DFT results

Within SCAN+rVV10, Ba2BiCl (R-3m, rhombohedral) is found to have a hole conductivity effective mass (directional harmonic mean) of 0.514 m_e.
SnGeSi6 (I-4, tetragonal) (+2.4% biaxial strain in (100), no Poisson relaxation) was studied in TASK, where its hole conductivity effective mass (directional harmonic mean) equals 0.171 m_e.